First-principles data

[rev-vdW-DF2] CHC/C49-TiSi2(021) (Si-terminated, a < c < b): shortest adsorbate-to-substrate C–Si bond distance = 1.88 Å, shortest adsorbate-to-substrate C–Ti bond distance = 2.22 Å, internal C-C bond length of the adsorbate = 1.40 Å, d(C–H) in the adsorbate = 1.10 Å
[PBEsol on r2SCAN+rVV10 geometries] perovskite SrTiO3 with 1 Zr for Ti in 4 formula units, (001) film at +3% biaxial strain, space group P1, pseudocubic axes a ≤ b (remark: this method missed its lab check; for one orientation of the dopants; its symmetry isn't settled): optical dielectric constant ε_opt (E ∥ a) = 5.24, high-frequency relative permittivity ε∞ in the b direction = 5.24, optical dielectric constant along the c axis = 5.55
[r2SCAN with HSE06 band edges + a hydrogenic model with r2SCAN's band mass] bixbyite In2O3, magnesium interstitial (Mg_i) (remark: a lower state may be missing; the host's gap may be too narrow): charge-state transition level (2+/1+) referenced to the VBM = 2.50 eV, charge-state transition level (2+/1+) under the CBM = 0.10 eV, charge-state transition level (1+/0) referenced to the VBM = 2.58 eV, charge-state transition level (1+/0) under the CBM = 0.03 eV
[optB88-vdW//rev-vdW-DF2] surface reaction SiH4_ads → SiH3_ads + H_ads on Mo(110) with 4.5 × 10¹⁴ cm⁻² of preadsorbed N(CH3)2, lateral cell area: 1.12 nm² (remark: the same calculation in rev-vdW-DF2 missed its lab check on clean surfaces' barriers; the layer rearranges into a higher form than its reference, and a lower one may exist): Ea,rev (from separately adsorbed products) = 1.34 eV, Ea,app (from the gas-phase reactant) = -0.71 eV
[r²SCAN] interstitial H near the a-Al2O3/a-InGaZn4O7 interface, on the a-Al2O3 side, 4.0 Å from interface 1, bonds: 1 O at charge +1, 2 Al at charge -1 (remark: one site in one model; shallow levels aren't counted): stable charge state across the a-InGaZn4O7 band gap = 1 e
[PBE0-D3(BJ)] the gas-phase reaction Zn(acac)2(C2H4) → Zn(acac)2 + C2H4, acac: acetylacetonato (remark: a ligand is only loosely held): Zn-L bond length in the reactant (L = leaving ligand, bound through C) = 3.638 Å, total WMBO to the leaving ligand = 0.00, Bader fragment charge of the leaving ligand before dissociation = 0.01 e, electronic dissociation energy to frozen fragments = 17 kJ/mol
[PBEsol + Boltzmann transport] sulfur adsorption system on bcc tungsten (110) with one adsorbed atom per cell, surface area per cell: 114 Å² (remark: the same calculation in r2SCAN missed its lab check): surface diffuseness 1 − p (0 = fully specular) = 0.195, current-direction-averaged slope of film resistivity versus inverse thickness per surface, thick-film limit = 2.61 μΩ cm nm, thickness-normalized surface resistivity contribution, Δρ·t per surface, thick film, [001] current direction = 2.78 μΩ cm nm, thickness-normalized surface resistivity contribution, Δρ·t per surface, thick film, [1-10] current direction = 2.45 μΩ cm nm, cross section for diffuse scattering per defect = 15.3 Å², Δ(ρt) relative to the clean surface, per defect per nm² = 2.06 μΩ cm nm
[rev-vdW-DF2//PBE0-D3(BJ)] the gas-phase reaction Al(CH3O)I2 → AlHI2 + HCHO (remark: the same calculation in ωB97M-V missed its lab check on main-group barriers; the saddle lies below the separated products): enthalpy barrier at 298 K for one step = 168.2 kJ/mol
[r2SCAN+rVV10] Si(110) surface with each topmost Si atom bonded to one H atom, etch step (*Si)(*SiH)2SiF + HF(g) + HF(g) → (*Si)(*SiH)SiF2 + *SiH2 + HF(g) (HF breaking the Si-Si chain bond, with a second HF as the proton's relay), 1.25 nm² slab model (remark: its k-points omit Γ, so the gap may be too wide): bottom of the slab's unoccupied states relative to vacuum at the end of the step, with any evolved gas removed = -3.45 eV
[HSE06] (Li, Hf)-codoped w-AlN with Li on 4.17% and Hf on 8.33% of cation sites, fully relaxed, single Al42Hf4Li2N48 SQS (remark: the same calculation in r2SCAN+rVV10 missed its lab check): electromechanical coupling coefficient k_t² = 10.8 %
[r2SCAN+rVV10//rev-vdW-DF2] reaction Cu(CF3C(O)CC(CF3)O)(hfac)* → Cu(hfac)* + CF3C(O)CC(CF3)O* on Cu(111), hfac: hexafluoroacetylacetonate (remark: this method puts whole depositions too far uphill): ΔEr (each adsorbed species calculated separately) = 0.14 eV
[HSE06-D3(BJ)//r2SCAN+rVV10 with a ωB97M-V cluster correction] α-cristobalite SiO2(101) at a single-silanol coverage of 4.9 groups/nm², etch step (*O)2GeF2 + H2O(g) → (*O)GeF2(OH) + *OH (H2O breaking the Ge-O back bond; once the site has reacted with 1 HF; Ge in place of the reacting Si atom), 1.63 nm² slab model (remark: r2SCAN+rVV10 missed its lab check on barriers): E(TS) − E(adsorbed reactants) = 0.75 eV, E(TS) − E(separated reactants) = 0.28 eV, ΔE‡_rev = 0.31 eV, overall activation energy (maximum energy increase from any state to any subsequent state) = 0.75 eV